DFT (r2SCAN) gives Hf5Ni5Al3Sb2 (space group C2) a √⟨v_F²⟩ of 0.97 10⁵ m/s. DFT (r2SCAN) gives VGeSb (space group P4/nmm) a √⟨v_F²⟩ of 2.78 10⁵ m/s and a plasma frequency anisotropy ωp,max/ωp,min of 1.17. DFT (r2SCAN) predicts that Na2BiSb (space group Fm-3m) has a √⟨v_F²⟩ of 13.47 10⁵ m/s. DFT (r2SCAN) gives tetragonal Y-Co-Ga compound Y2CoGa8 (space group P4/mmm) a √⟨v_F²⟩ of 7.16 10⁵ m/s and a plasma frequency anisotropy ωp,max/ωp,min of 1.73. DFT (r2SCAN) gives trigonal PSiTl (space group P-3m1) a √⟨v_F²⟩ of 6.90 10⁵ m/s and a difference between the maximum and minimum plasma frequencies (r2SCAN) of 3.87 eV. DFT (r2SCAN) gives cubic Pt-Mn-Al compound Pt2MnAl (space group Fm-3m) a √⟨v_F²⟩ of 7.09 10⁵ m/s. DFT (r2SCAN) predicts that trigonal potassium barium platinum phosphide KBaPt2P2 (space group P-3m1) has a √⟨v_F²⟩ of 6.60 10⁵ m/s and an ωp,mid/ωp,min of 12.1. DFT (r2SCAN) predicts that tetragonal strontium silver antimonide SrAg2Sb2 (space group I4/mmm) has a √⟨v_F²⟩ of 8.05 10⁵ m/s and an ωp,mid/ωp,min of 3.2. DFT (r2SCAN) gives tetragonal magnesium cobalt germanide MgCo4Ge6 (space group I-42m) a √⟨v_F²⟩ of 4.22 10⁵ m/s. DFT (r2SCAN) predicts that trigonal tin antimonide Sn3Sb5 (space group P-3m1) has a √⟨v_F²⟩ of 6.13 10⁵ m/s and an ωp,mid/ωp,min of 1.6. DFT (r2SCAN) predicts that rhombohedral AgMo6S6Se2 (space group R-3) has a √⟨v_F²⟩ of 2.06 10⁵ m/s and a plasma frequency anisotropy ωp,max/ωp,min of 1.20. DFT (r2SCAN) predicts that tetragonal Th-In compound Th3In (space group P4_122) has a √⟨v_F²⟩ of 2.39 10⁵ m/s. DFT (r2SCAN) gives Pb2NbW2O8 (space group Pmmm) a √⟨v_F²⟩ of 5.88 10⁵ m/s. DFT (r2SCAN) gives tetragonal Mn-Fe-Ni compound Mn2FeNi (space group P4/mmm) a √⟨v_F²⟩ of 3.61 10⁵ m/s. DFT (r2SCAN) gives tetragonal lithium gold bromide LiAu2Br4 (space group P-42m) a √⟨v_F²⟩ of 4.99 10⁵ m/s and a ratio of the largest to the intermediate plasma frequency (r2SCAN) of 7.0. DFT (r2SCAN) predicts that trigonal calcium yttrium scandium silicide CaY3ScSi3 (space group P-31m) has a √⟨v_F²⟩ of 1.60 10⁵ m/s.